Simulation summary

According to r²SCAN, Ba2LaSbO6 in C2/m has a volume per atom of 16.2 Å3/atom.
At the PET-MAD-S 1.6 (machine-learned potential) level, CaInF6 in Fm-3m shows a bulk modulus of 56 GPa.